Computed values

[PBEsol ΔSCF on r2SCAN+rVV10 geometries] non-crystalline SiO2 carrying 4.1 OH per nm² of surface, C atom (in CO2; bonded to 2 O, and to O of the surface) of reacted CO2 (inserted into a surface Si-O bond), θ = 0.69 nm⁻² (remark: not checked against measurements; one small patch, and a learned potential made the glass; the surface is metastable, as it has a lower form; other products may be lower; less sure, as electrons probably drifted into a level that the hole pulls down): ΔEB(C 1s) relative to C bound to 2 O in CO2(g) = -0.95 eV